Computed values

HSE06 hybrid DFT run on MgO, vacancy-B pair (V_Mg–B_Mg), charge 0, spin 1/2, about Cs symmetry, nucleus: Mg with 6 O at 2.03 to 2.14 Å, 2.14 Å from the atom with the most spin, mean of 2 alike, the higher in isotropic coupling's size of 2 such (remark: HSE06, which gave the structure, may spread the hole too far; the isotropic part lacks core polarization) finished: ²⁵Mg principal hyperfine coupling constant of smallest magnitude = 1.79 MHz, intermediate-magnitude principal value of the ²⁵Mg hyperfine tensor = 2.48 MHz, principal value of A(²⁵Mg) with the greatest magnitude = 2.52 MHz